DFT results

Task: estimate the DD-r²SCAN result for Li on Ga's site next to a vacancy of N in wurtzite GaN [P63mc] (net spin 0 μB at charge +1 and 1 μB at charge 0) (remark: one charge is never the lowest (negative U); such values missed their lab check).
Answer: vertical PL energy, conduction band electron captured by the defect at q = +1 1.05 eV, vertical photoionization energy for electron emission from charge state 0 3.06 eV, classical (Franck-Condon) emission energy for radiative hole capture at charge 0 0.63 eV and vertical absorption energy for exciting a valence band electron to the defect at charge +1 2.64 eV

Task: estimate the r²SCAN result for a random wurtzite Al0.75Sc0.25N alloy.
Answer: average net Bader charge of Sc 1.89 e, average net Bader charge of Al 2.50 e and average net Bader charge of N -2.34 e

Q: What does rev-vdW-DF2//r²SCAN+rVV10 give for the reaction SiMe2Cl2 → SiC2H6Cl* + Cl* (SiMe2Cl2 = dichlorodimethylsilane) on amorphous Si3N4 with 4.3 NH2 and 4.3 NH per nm² (1.16 nm² cell) (remark: r2SCAN+rVV10 missed its lab check on barriers; its edge-sharing tetrahedra may be unusually reactive; one patch of a glass that a learned potential made; the slab has a lower form)?
A: The E_a from the adsorbed state is 0.76 eV and the ΔE‡ relative to the separated reactants is 0.24 eV.

Task: estimate the r²SCAN+rVV10 result for a loss peak (mostly the Ge-H stretch of GeH bonded to three Ge) in the infrared difference spectrum (after less before, reacting groups only, field normal to the surface, 20 cm-1 line width) of the step O-H* + MoO2Cl2 → O-MoO2Cl* + HCl on fully passivated Ge(100)-2×1 with one OH on each dimer atom along one side of the row and one H on each along the other (1.3 nm² cell) (remark: the product may have lower forms).
Answer: harmonic frequency 2069 1/cm